First-principles data

We ran HSE06 on a neutral Pt vacancy defect (VPt) (site 2 of 3) in AlGe3La2Pt4 [P-4m2, tetragonal] (30-site supercell, all Δμ = 0 relative to the elemental phases) (remark: doubtful: it includes the strain energy of another functional's geometry) and found that its ΔEf is 1.71 eV.

When a neutral Au vacancy defect (VAu) (next to 2 Mg, 6 Y and 1 Zn) in Au3Mg2Y3Zn [Cm, monoclinic] (27-site supercell, all Δμ = 0 relative to the elemental phases) is calculated with PBEsol (remark: doubtful: it relaxed to a cell whose proportions differ from the given one's by over 8%), the ΔEf is 2.51 eV.